DFT results

Q: What does r²SCAN give for the (213) surface of KIn4 (I4/mmm)?
A: The surface energy per unit area is 0.51 J m-2.

Q: What does HSE give for tetragonal SrCu2O4 (I41/a, No. 88)?
A: The computed E_gap is 2.34 eV.

Task: estimate the HSE result for hexagonal Sr2Be2O3Te (P-6, No. 174).
Answer: computed fundamental gap including spin–orbit effects 3.23 eV and energy relative to competing phases 23 meV per atom

Task: estimate the r²SCAN result for tetragonal AuThN (P4/nmm, No. 129).
Answer: magnetic moment per atom 0.00 μB/atom

Q: What does r²SCAN give for cubic InTaO3 (Fd-3m, No. 227)?
A: The volume per atom is 14.8 A^3/atom.

Q: What does r²SCAN give for hexagonal Tl3VO4 (thallium(I) orthovanadate) (P63, No. 173)?
A: The bulk modulus B_0 is 8 GPa.

Task: estimate the r²SCAN result for tetragonal Lu5Pd2Cu (I4/mcm, No. 140).
Answer: ρ_calc 10.45 g/cc, energy relative to competing phases 52 meV per atom, atomisation energy per atom 4.71 eV atom⁻¹ and density of states at the Fermi level 0.79 per eV per atom

Task: estimate the HSE result for orthorhombic ordered Cd0.5Zn0.5O (Pmc21, No. 26).
Answer: computed minimum direct band gap 1.59 eV, computed fundamental gap including spin–orbit effects 1.58 eV, ρ_calc 6.24 g/cc and energy relative to competing phases 23 meV per atom

Q: What does DD-RSH-CAM with spin-orbit coupling give for Sr2Ag2SeSF2 (Pmma)?
A: The computed DD-RSH-CAM direct–fundamental gap difference E_g,dir − E_g is 0.00 eV.

Q: What does r²SCAN give for tetragonal FeRh (iron rhodium) (P4/nmm, No. 129)?
A: The formation energy per atom is -0.10 eV atom⁻¹.

Q: What does r2SCAN+U give for the (10-1) face of monoclinic Cu3Al4O8 (P21/c, No. 14) (remark: may be polar)?
A: The surface energy per unit area is 1.27 J m-2.

Q: What does r²SCAN give for monoclinic Be6PbGe5P12 (C2, No. 5)?
A: The shear modulus G is 66 GPa and the modulus of elasticity in tension is 157 GPa.

Task: estimate the the study of a defect (r2SCAN+rVV10, against HSE06's band edges, with one trapped carrier's self-interaction removed) result for Li(Zn) in monoclinic Cd2Zn2PSe2I (Pc, No. 7).
Answer: dopant formation energy ΔE_f at E_F = E_VBM + E_g/2 1.16 eV

Task: estimate the r²SCAN result for the (30-31) face of hexagonal Fe3GaSi2 (P6/mmm, No. 191).
Answer: surface energy per unit area 1.97 J m-2

Q: What does r2SCAN+U give for V(Ni)× in rhombohedral Li3NiFeSc3O8 (R-3m, No. 166) (Ni-rich chemical potentials)?
A: The energy of formation is 0.28 eV.

Q: What does r2SCAN+rVV10 give for hexagonal Ti2CBi (P63/mmc, No. 194)?
A: The ρ_calc is 8.35 g/cc, the energy relative to competing phases is 47 meV per atom, the atomisation energy per atom is 5.65 eV atom⁻¹ and the density of states at the Fermi level is 0.73 per eV per atom.